Mn5FeAs4(100) (space group P-4m2) was studied in DFT-r2SCAN, where its surface energy σ equals 0.79 J m-2.
PtAlSi(110) (space group F-43m) was studied in DFT-r2SCAN, where its surface energy σ equals 1.53 J m-2.
Hf6O(2-1-13) (space group R-3) was studied in DFT-r2SCAN, where its surface energy σ equals 2.13 J m-2.
KInSb4(001) (space group C2) was studied in r²SCAN+rVV10 (remark: may be polar), where its surface energy σ equals 0.44 J m-2.
Within r²SCAN+rVV10, RbAgCdTe2(111) (space group Cccm) is found to have a surface energy σ of 0.40 J m-2.
CaB2C16(001) (space group Cm) was studied in DFT-r2SCAN, where its surface energy σ equals 0.56 J m-2.
Within DFT-r2SCAN, SrTiO3(11-20) (space group R3c) is found to have a surface energy σ of 1.17 J m-2.
SrS2O6(10-11) (space group R-3m) (alternate slab termination) was studied in DFT-r2SCAN (remark: perhaps lowered by a distortion), where its surface energy σ equals 0.80 J m-2.